Computed values

Formula & Space group & System & Theory & Remark & Result \\
\hline
Mo3Si & Pm-3n & free-standing [110] NW (diameter 0.87 nm), wire stoichiometry Mo21Si7, 28 atoms in the 1D unit cell & RPBE on rescaled r²SCAN geometries & - & DOS at EF 0.436 states/(eV atom) \\
clean monoclinic ZrO2(-111) slab & - & F atom (bonded to C, and to Zr of the surface; F-C 1.49 Å, F-surface Zr 2.51 Å) of intact adsorbed hexafluorobutadiene, areal coverage of 0.75 per square nanometer & HSE06 ΔSCF on r²SCAN+rVV10 geometries & its lab check passed, but had no case like this; at best metastable, as a reacted form is lower & F 1s BE (vs. E_vac of the adsorbate-free surface, one-point calibration to experiment) 690.66 eV \\
α-cristobalite SiO2(101) with 4.9 F per nm² & - & ligand transfer F* + Sn(CH3)4 → CH3* + SnF(CH3)3, which hands CH3 to a top Si atom (originally bonded to 3 O and 1 F), 1.63 nm² cell & r²SCAN+rVV10 & - & ΔZPE of activation from the adsorbed state -0.03 eV; ΔZPE‡ (separated reactants → TS) -0.03 eV; zero-point correction to the adsorption energy before reaction 0.01 eV; difference in zero-point vibrational energy between the separated products and the separated reactants 0.00 eV \\
amorphous oxide of Ga and Zn in the atomic ratio 1:2 & - & Zn atom (bonded to 3 O; to 4 O without the defect; 3.00 Å from the defect) at interstitial H (charge -1; as a hydroxyl; nearest metals Zn at 2.4 Å, Ga at 2.6 Å, Zn at 2.6 Å, Ga at 2.6 Å and Zn at 3.0 Å) & r²SCAN & such values missed their lab check; a learned potential made the glass; metals trap two of the electrons, and in HSE06 such forms are almost never as stable as charge +1 & ⁶⁷Zn quadrupolar coupling constant C_Q -19.9 MHz; asymmetry ηQ of the quadrupole coupling tensor 0.62 \\
ZrHfO4 & Pc & (Y_Zr + Vac_O) complex, ordered alloy, lowest-energy configuration for each charge state & DD-r²SCAN & not checked against measurements & lowest principal elastic dipole moment at charge +1 and EF = Ev (positive sign: defect expands the lattice) 3.1 eV; intermediate principal value of the force dipole tensor (elastic dipole, positive for dilation of the crystal) in the +1 charge state, EF at the valence band top 6.4 eV; largest elastic dipole eigenvalue at charge +1, Fermi energy at the valence-band maximum (positive if the lattice expands) 9.8 eV \\
GeO2 (amorphous) & - & reaction Ge-O + HBr → Ge-Br + H-O of one molecule with one Ge-O bond, once the molecule has reacted with one 1.75 Å bond between the attacked Ge (bonded to 4 O) and the leaving O (bonded to 2 Ge, bond angle 127°), selected for its low transition state & r²SCAN+rVV10 & a learned potential made the glass & r(Ge_attacked–O_leaving) 2.92 Å; distance between the attacked Ge and the Br of the molecule 2.27 Å; Br(molecule)–H(transferred) distance 3.20 Å; distance of the transferred hydrogen atom from the leaving oxygen atom 0.98 Å \\
Si vacancy with added 3 H near the interface of SiO2 on the polar faces of 4H-SiC & - & 0.7 Å into the 4H-SiC from its (0001) silicon-face interface with SiO2 (interface 1) & HISS & one site in one model; a metastable level in HSE06; the passivant doesn't stay bonded at the defect; the defect moves or rebonds away from this site; includes a wider rearrangement of the stack; its rebonding leaves an atom further out short of a bond; its depth differs with its charge; the same calculation in HSE06 missed its lab check & thermodynamic transition level ε(+4/+3) relative to the 4H-SiC valence band maximum 1.53 eV \\
amorphous In-Ga-Zn oxide (In:Ga:Zn = 2:3:1) & - & In atom (neighbours O at 2.06, 2.13, 2.13 and 2.18 Å; nearest metal Ga at 3.11 Å; 2.47 Å from the defect) at an O vacancy holding one H (charge 0; as H on metal; the missing O was bonded to 2 In and 2 Ga; nearest metals Ga at 2.0 Å, Ga at 2.0 Å, In at 2.5 Å, In at 2.5 Å and In at 3.5 Å) & HSE06 on r²SCAN geometries & not checked against measurements; a learned potential made the glass; this method's Ga and In couplings were 30 to 70% too small in two measured radicals; the isotropic part lacks core polarization; this form is never the stable one in HSE06 & isotropic ¹¹⁵In HFCC 181 MHz; principal hyperfine parameter Aii of ¹¹⁵In (smallest in magnitude) 160 MHz; principal hyperfine parameter Aii of ¹¹⁵In (second largest in magnitude) 163 MHz; A_max(¹¹⁵In) (hyperfine principal value of largest magnitude) 220 MHz \\
4H-SiC & - & (B_Si + C_Si) complex, 4H polytype, charge 0, spin 1/2, on the quasi-cubic site of Si and the quasi-cubic site of Si, about C1 symmetry, nucleus: C with 1 C at 1.57 Å and 2 Si at 1.90 to 1.92 Å, with the most spin & HSE & - & ¹³C hyperfine A-tensor eigenvalue closest to zero 33.2 MHz; ¹³C hyperfine principal value A2 (intermediate in magnitude) 34.8 MHz; principal ¹³C hyperfine coupling constant of largest magnitude 217 MHz; core-polarization correction to the ¹³C Fermi-contact hyperfine coupling -71.2 MHz \\
Si & Fd-3m & Zr_Si at a 60-degree perfect dislocation, Burgers vector 1/2⟨110⟩, line along ⟨110⟩, glide plane (111), core structure: glide set, with a 5/7 ring and its core atoms paired along the line, one defect per 15.4 Å of line & dielectric-dependent r²SCAN hybrid on r²SCAN geometries & the same calculation in r2SCAN missed its lab check & dislocation binding energy of the defect with charge 0, positive if attractive 1.68 eV \\
aminated m-HfO2(001) (3.8 bridging NH2, 3.8 bridging OH per nm²) with adsorbed ClF3 & - & non-dissociative adsorption, θ = 0.95 nm⁻² & ωB97M-V//r²SCAN+rVV10 & not checked against measurements; the surface is metastable, as it has a lower form; at best metastable, as a reacted form is lower in r2SCAN+rVV10 & electronic adsorption energy ΔE_ads, exothermic negative -0.44 eV \\
reaction SiH3N(CH3)2* → N(CH3)2* + SiH3* on Ru/Si-terminated CsCl-type RuSi(110) precovered with 2.1 tmm per nm² & - & 0.97 nm² cell, tmm: trimethylenemethane & rev-vdW-DF2 & this method missed its lab check on clean surfaces' barriers; the layer rearranges into a higher form than its reference, and a lower one may exist; only an estimate, as no saddle converged & apparent activation barrier, referenced to the gas-phase reactant -0.20 eV; transition-state destabilization relative to the clean surface, both energies referenced to the gas (positive = less stable) 0.80 eV \\